According to diffusion Monte Carlo on cohesion (with LDA's fixed nodes), BaSeF in Cmce has an E_coh (DMC) of 4.66 eV/atom.